At the r²SCAN+rVV10 with HSE06 band edges level, Pmc21 AlGaN2(010) [wurtzite (10-10)] on Cmc21 Si2N2O(110) shows a valence band offset ΔEv (positive if lower in the substrate) of 0.44 eV and a conduction band offset ΔEc (positive if lower in the substrate) of -1.82 eV.

At the r²SCAN+rVV10 with HSE06 band edges level, R-3m RbSmSe2(10-14) on F-43m Li2AgSb(110) (remark: 4f levels left out) shows a valence band offset ΔEv (positive if lower in the substrate) of -2.55 eV and a conduction band offset ΔEc (positive if lower in the substrate) of -0.70 eV.

According to r²SCAN+rVV10 with HSE06 band edges, an As₂Te₃(001)/SrNb₆O₁₆(010) junction has a valence band offset ΔEv (positive if lower in the substrate) of 2.74 eV and a conduction band offset ΔEc (positive if lower in the substrate) of 0.26 eV.

According to r²SCAN+rVV10 with HSE06 band edges, a Ge(100)/SiC(110) [F-43m] junction has a valence band offset ΔEv (positive if lower in the substrate) of 1.68 eV and a conduction band offset ΔEc (positive if lower in the substrate) of 0.12 eV.